H-terminated Si$_{0.5}$Ge$_{0.5}$(100)-(2×1) (one H per dimer atom), surface Ge atom (bonded to H and 2 Ge, and to C of the adsorbate; 0.1 Å above the adsorbate-free surface's top heavy atom) beside reacted hexafluorobutadiene (inserted into a surface Ge-Si bond), at a coverage of 0.82/nm²; PBEsol ΔSCF on r²SCAN+rVV10 geometries (remark: its lab check passed, but had no case like this; one random arrangement of the alloy; a 3p hole stands in for the 3d one; other products may be lower); binding energy E$_{b}$ of the germanium 3d5/2 level with respect to the vacuum level of the surface without adsorbates (calibrated to one measured line): 34.09 eV; XPS chemical shift of Ge 3d5/2 from the substrate component: 0.40 eV
the antiphase boundary on (0 1 1) with displacement vector 1/2[1 0 0] in fluorite AuAl2; r2SCAN (remark: not checked against measurements); γ$_{APB}$: 0.685 J/m²
isolated neutral Br–Pt atom pair, state: lowest found, energy reference: free atoms; scalar-relativistic MP2 (remark: not checked against measurements); interaction energy at a separation of 0.5 Å: 3221.2 eV; interaction energy at a separation of 0.6 Å: 1693.7 eV; interaction energy at a separation of 0.7 Å: 964.5 eV; interaction energy at a separation of 0.8 Å: 580.4 eV; interaction energy at a separation of 0.9 Å: 356.5 eV; interaction energy at a separation of 1 Å: 220.2 eV
amorphous indium-gallium oxide (1:5 In:Ga), O atom (neighbours Ga at 1.81 Å (which has 4 O), Ga at 1.92 Å (3 O), In at 2.12 Å (5 O); 2.17 Å from the defect) at an O vacancy (charge 0; the missing O was bonded to 4 Ga; nearest metals Ga at 1.3 Å, Ga at 1.6 Å, Ga at 2.3 Å, Ga at 2.3 Å and Ga at 3.4 Å); r2SCAN (remark: not checked against measurements; a learned potential made the glass; with the core hole its sign may differ); initial-state O 1s binding energy relative to the average for oxygen in the defect-free film: 0.21 eV; initial-state O 1s core-level binding energy shift relative to the same atom in the defect-free structure: 0.70 eV
amorphous Al2O3 on bixbyite In2O3(001), O atom (bonded to 2 Al at 1.77 to 1.90 Å and 1 In at 2.11 Å; 1.6 Å from the defect's centre; 0.7 Å into the amorphous Al2O3 from the interface) at an O vacancy (charge +2; 1.2 Å into the amorphous Al2O3 from the interface) in a stack; HSE06 ΔSCF (remark: atoms' shifts narrowly missed their lab check; one small model of the interface; includes this model's interface dipole); core-level O 1s binding-energy shift (relative to the mean line inside the bixbyite In2O3 without the defect): 1.96 eV
amorphous InGaZnO$_{4}$ (a-InGaZnO$_{4}$), In atom (bonded to 6 O; to 5 O without the defect; 3.12 Å from the defect) at interstitial H (charge -1; as a hydroxyl; nearest metals Zn at 2.2 Å, Ga at 2.2 Å, Ga at 2.6 Å, Zn at 2.8 Å and In at 3.1 Å); HSE06 on r²SCAN geometries (remark: such values missed their lab check, which had only other elements; a learned potential made the glass; metals trap two of the electrons, and in HSE06 such forms are almost never as stable as charge +1; includes a lasting rearrangement of the glass); QCC C_Q for In-115: -362 MHz
CNH adsorbed on Al/Ir-terminated IrAl(110); RPBE//rev-vdW-DF2 (remark: the same calculation in rev-vdW-DF2 missed its lab check); formation energy (gas-phase references: CH$_{4}$, NH$_{3}$, H$_{2}$): 1.91 eV
Ru (0001), bare, reaction Zr(NMe2)4 → C8H23N4Zr* + H* (by C-H scission; Zr(NMe2)4 = tetrakis(dimethylamido)zirconium), 1.01 nm² surface unit cell; optB88-vdW//r²SCAN+rVV10 (remark: r2SCAN+rVV10 missed its lab check on barriers; crowded by its periodic images); E$_{a}$ from the adsorbed state: 0.48 eV; ΔE$_{TS}$ (vs. separated reactants): -2.85 eV